Calculated properties

Task: estimate the HSE result for an As DB [one Al, one Ga, one In back-bonded] near the Al2O3/As-terminated In0.5Ga0.5As(001) interface (1.0 Å into the In0.5Ga0.5As from interface 2, the lower As-terminated (001) face of In0.5Ga0.5As against Al2O3, total charge 0, reaction: As-H + NH3 → As-NH2 + H2) (remark: one path at one site in one model; an end point may not be fully relaxed; more than one step, with one saddle converged; not checked against measurements).
Answer: transition-state energy ETS referenced to the isolated neutral passivated dangling bond and NH3(g) 2.56 eV